Computed values

Within PBE+U, Ca4Fe6O13 (space group Fmm2) is found to have a maximum spin magnetic moment on a single atom of 4.210 μB.
Within SevenNet-0 (machine-learned potential), Pt3ZnO4 (space group Pm-3n) is found to have a mean atomic volume of 12 Å^3/atom.
Ba2PbSnO6 (space group P4/mmm, #123) was studied in rSCAN, where its density of states within about 0.2 eV of the Fermi energy equals 0.185 states/eV per atom.
Within DFT-LDA, NbMoN2 (space group P-6m2) is found to have a density of states within about 0.2 eV of the Fermi energy of 0.406 states/eV per atom.